4H-carborundum, silicon-site calcium (Ca_{Si}), 4H polytype, charge +1, spin 3/2, on the quasi-cubic site of Si, about Cs symmetry, nucleus: C with 4 Si at 1.87 to 1.90 Å, 2.79 Å from the atom with the most spin, mean of 3 alike; r2SCAN on HSE06 geometries (remark: a state with opposed spins is lower; the ground state is unsure); spin density integrated over the atom's Voronoi cell: 0.055 electrons
monoclinic HfO2 in P21/c, Nb on Hf's site next to interstitial F, charge -2, spin 1, about C1 symmetry, nucleus: Hf with 7 O at 2.00 to 2.32 Å, 3.8 Å from the atom with the most spin; PBEsol on HSE06 geometries; spin density integrated over the atom's Voronoi cell: 0.024 electrons